First-principles data

rhombohedral CaBiO₃ [R3, rhombohedral] by r²SCAN's bands fitted to HSE06's (with spin-orbit coupling) → SOC-included HSE06 gap of the input bands 2.80 eV